Simulation summary

At the HSE06 ΔSCF on r2SCAN geometries level, a Zn atom (neighbours O at 1.94 and 2.13 Å; H at 1.70 Å; nearest metal Zn at 2.43 Å; 1.61 Å from the defect) at an O vacancy with one H 2.4 Å away (charge -1; as H on metal; the missing O was bonded to 4 Zn; the metals nearest to the vacant site are Zn at 1.6 Å, Zn at 1.6 Å, Zn at 1.8 Å, Zn at 2.3 Å and Zn at 3.2 Å) in amorphous Ga-Zn oxide (Ga:Zn = 1:5) (remark: not checked against measurements; a learned potential made the glass; the structure isn't a minimum in HSE06; it may ionize in a larger cell; metals trap two of the electrons, and in HSE06 such forms are almost never as stable as charge +1; without the cell's charged background, about 0.2 eV higher per unit of positive charge) shows a ΔBE(Zn 2p) relative to the Zn mean in the defect-free film of -0.20 eV.